Simulation summary

reaction H2* → 2 H* on Ru/Si-terminated CsCl-type RuSi(110) precovered with 6.2 P per nm², periodic surface cell of 0.97 square nanometres by RPBE//rev-vdW-DF2 (remark: not checked against measurements) -> reaction energy (each species adsorbed separately) 0.11 eV
(111) CaF2, top Ca atom (originally bonded to 7 F) carrying 2 OCH3 (the surface has 2 F fewer), in-plane supercell area: 1.52 nm2 by r²SCAN+rVV10 -> Bader charge of the Ca atom 1.68 e, total Bader charge of the ligands -1.63 e, outward displacement of the Ca atom 0.01 Å, length of the Ca atom's shortest bond to the surface 2.34 Å, number of the Ca atom's remaining bonds to the surface 5
dissociation of adsorbed SiH3N(CH3)2 into adsorbed N(CH3)2 and SiH3 on Si-terminated TaSi2(10-12) with 7.9 preadsorbed Cl atoms per nm², periodic surface cell of 1.53 square nanometres by rev-vdW-DF2 (remark: this method missed its lab check on clean surfaces' barriers; the layer has a lower arrangement that the search missed; the surface itself rearranges; the layer rearranges into a higher form than its reference, and a lower one may exist; may include a further rebuilding of the surface; any barrier to entering the layer is left out) -> energy of the transition state relative to the gas-phase reactant -0.03 eV
tantalum (Ta) [Im-3m], substitutional Cu on the Ta site at the 1/2⟨111⟩ 71° mixed dislocation, 1/2⟨111⟩(110) slip system, dislocation line along ⟨111⟩, one defect every 8.5 Å along the dislocation by DFT (PBEsol) (remark: the same calculation in r2SCAN missed its lab check) -> binding energy to the dislocation (positive if they attract) 0.82 eV